First-principles data

formula	symmetry	case	theory	remark	result
Co2NiSi6	Immm	-	DFT (LDA)	-	density of states within about 0.2 eV of the Fermi energy 0.245 states/eV per atom
Sc2ZrAs2S2	Pmmm	ε_biax = +3% in the (010) plane	DFT-PBEsol	-	density of states within about 0.2 eV of the Fermi energy 0.406 states/eV per atom; E(ε) − E(0) 25.76 meV/atom; mean in-plane stress σ_∥ (positive = tensile) 6.274 GPa
cubic perovskite BaMoO3	-	ε_biax = -1% in the (110) plane	DFT-PBEsol	doubtful: the k-mesh, or the interpolation on it, may be too coarse	density of states within about 0.2 eV of the Fermi energy 0.367 states/eV per atom
Fe3CoPtNi	P4mm	-	LDA (VWN)	-	density of states within about 0.2 eV of the Fermi energy 1.036 states/eV per atom; degree of spin polarisation around E_F -58.33 %; maximum local spin moment 2.671 Bohr magnetons